Calculated properties

According to r²SCAN, SrPdAu2 [R-3m] has an E_form of -0.63 eV/atom.

At the r²SCAN level, triclinic Mn2Al13 [P-1, triclinic] shows an E_form of -0.06 eV/atom.

According to r²SCAN, monoclinic TaO2F [Cc, monoclinic] has an E_form of -3.25 eV/atom.

According to r²SCAN, orthorhombic ScPtAl2 [Cmcm, orthorhombic] has an E_form of -1.05 eV/atom.

At the r²SCAN level, monoclinic CaAsP [Pm, monoclinic] shows an E_form of -0.84 eV/atom.

At the r2SCAN+rVV10 level, tetragonal CaAl2Cl8 [I41/acd, tetragonal] shows an E_form of -2.11 eV/atom.

According to r²SCAN, LaTi4Se8 [R-3m] has an E_form of -1.51 eV/atom.

According to r²SCAN, tetragonal KTlUO4 [I4mm, tetragonal] has an E_form of -2.56 eV/atom.

At the r2SCAN+rVV10 level, trigonal K2AgRhBr6 [P-3m1, trigonal] shows an E_form of -1.07 eV/atom.

According to r2SCAN+rVV10, monoclinic K2Au2PaTe4 [C2/m, monoclinic] has an E_form of -0.85 eV/atom.

At the r2SCAN+rVV10 level, La2YCoBi [P4/mmm] shows an E_form of -0.51 eV/atom.

At the r²SCAN level, Hf2Zr4Ti [C2/m] shows an E_form of 0.09 eV/atom.